[r2SCAN] a-InGaZnO4 model prepared by cooling at 3 K/ps, O atom (bonded to 2 In, 1 Ga and 1 Zn; 2.76 Å from the defect) at interstitial H (charge +1; as a hydroxyl; nearest metals Zn at 2.3 Å, Ga at 2.4 Å, Zn at 2.4 Å, In at 2.6 Å and Zn at 2.7 Å) (remark: such values missed their lab check; a learned potential made the glass; the sign means little, as η is near 1): ¹⁷O C_Q = 1.88 MHz, asymmetry parameter η of the electric field gradient tensor = 0.93